Simulation summary

rVV10 predicts that Hf3 S8 Sn1 (P-3m1) has a V/N of 23.1 Å³/atom.
PET-OMat-S (machine-learned potential) predicts that Pt1 Si2 Ti1 (Pmn21) has a V/N of 14.5 Å³/atom.